Calculated properties

r2SCAN + spin-orbit coupling predicts that K4IBr2Cl (Imma) has a r2SCAN gap with the coupling of 4.53 eV.

r2SCAN + spin-orbit coupling gives orthorhombic Rb2PdCl3F (Amm2, #38) a r2SCAN gap with the coupling of 1.77 eV.

r2SCAN + spin-orbit coupling gives monoclinic BaTeO4 (P21/c, #14) a r2SCAN gap with the coupling of 3.11 eV.

r2SCAN + spin-orbit coupling predicts that KAlSnS4 (I-4) has a r2SCAN gap with the coupling of 3.38 eV.

r2SCAN + spin-orbit coupling gives AgCoSe2 (R-3m) a r2SCAN gap with the coupling of 0.00 eV.

r2SCAN + spin-orbit coupling predicts that orthorhombic CdAs (Pbca, #61) has a r2SCAN gap with the coupling of 0.40 eV.

r2SCAN + spin-orbit coupling gives cubic Rb2KIrH6 (Fm-3m, #225) a r2SCAN gap with the coupling of 3.06 eV.

r2SCAN + spin-orbit coupling gives triclinic C19H30I2N5Rh (P1, #1) a r2SCAN gap with the coupling of 3.30 eV.